According to phonons at Γ and the response to a field (r2SCAN+D4), rhombohedral As2Te3 has an effective polar optical phonon energy of 19 meV.